* rhombohedral ordered Mg$_2$TiSi$_{0.5}$Ge$_{0.5}$O$_6$ (No. 146): PBE E$_{form}$ -2.64 eV/atom
* CuS2 (Pa-3): PET-OMAD-S (machine-learned potential) E$_{form}$ -0.20 eV/atom
* monoclinic Be$_3$MgO$_4$ (No. 8): r²SCAN (remark: doubtful: it includes the strain energy of another functional's geometry) E$_{form}$ -2.85 eV/atom
* trigonal WNbS$_3$Se (No. 156): LDA (remark: doubtful: it includes the strain energy of another functional's geometry) E$_{form}$ -1.02 eV/atom
* chalcopyrite magnesium silicon arsenide (No. 122): r2SCAN+rVV10 E$_{form}$ -0.41 eV/atom
* monoclinic IrWO$_4$ (No. 14): r²SCAN E$_{form}$ -1.49 eV/atom
* coesite (silica) (No. 15): SevenNet-0 (machine-learned potential) E$_{form}$ -2.81 eV/atom; vs expt.: formation enthalpy -906.31 kJ/mol (coesite, 298 K)
* trigonal SnIn$_2$Cu$_3$Au$_3$ (No. 156): PBE+D3(BJ) E$_{form}$ 0.04 eV/atom
* PtSn4-type Sn$_4$Ir: r²SCAN (remark: doubtful: it includes the strain energy of another functional's geometry) E$_{form}$ -0.14 eV/atom
* Ga5AlN4P2 (P3m1): PBE E$_{form}$ -0.33 eV/atom
* cubic YCu2Er (Fm-3m): PET-OMat-S (machine-learned potential) E$_{form}$ -0.26 eV/atom
* MoAlGe (P3212): LAK (remark: doubtful: it includes the strain energy of another functional's geometry) E$_{form}$ -0.23 eV/atom
* cubic ordered PbTe$_{0.25}$Se$_{0.75}$ (No. 221): LAK E$_{form}$ -0.63 eV/atom
* trigonal ordered SnS$_{1.25}$Se$_{0.75}$ (No. 156), two-dimensional (2D) nanosheet, 1 monolayer: LDA (remark: doubtful: it includes the strain energy of another functional's geometry) E$_{form}$ -0.39 eV/atom
* orthorhombic Cu$_5$Ni$_5$La$_2$ (No. 38): optB88-vdW (remark: doubtful: it includes the strain energy of another functional's geometry) E$_{form}$ -0.29 eV/atom
* Na2Li2Se3S (P3m1): PBE+D3(BJ) (remark: doubtful: it includes the strain energy of another functional's geometry) E$_{form}$ -0.87 eV/atom
* rhombohedral Ga$_3$B$_2$As$_4$Sb (No. 160): MACE-MPA-0+D3(BJ) (machine-learned potential) E$_{form}$ 0.08 eV/atom
* CrMoO6 (Pmc21): revTPSS (remark: doubtful: it includes the strain energy of another functional's geometry) E$_{form}$ -1.55 eV/atom
* rhombohedral Ge$_7$Si$_5$ (No. 146): MACE-MPA-0 (machine-learned potential) E$_{form}$ 0.02 eV/atom
* tetragonal Zr$_3$GeO$_8$ (No. 121): PBE E$_{form}$ -3.00 eV/atom
* rhombohedral ordered Al$_{0.5}$In$_{1.5}$O$_3$ (No. 146): r²SCAN (remark: doubtful: it includes the strain energy of another functional's geometry) E$_{form}$ -2.18 eV/atom
* hexagonal niobium disulfide (No. 194): PBE+D3(BJ) E$_{form}$ -1.20 eV/atom; vs expt.: NbS2 (phase not stated): formation enthalpy -356 kJ/mol (298.15 K)
* BiSbS$_3$, two-dimensional (2D) nanosheet: r²SCAN (remark: doubtful: it includes the strain energy of another functional's geometry) E$_{form}$ -0.32 eV/atom
* orthorhombic SnTi$_2$Ba$_3$O$_9$ (No. 65): r²SCAN (remark: doubtful: it includes the strain energy of another functional's geometry) E$_{form}$ -3.10 eV/atom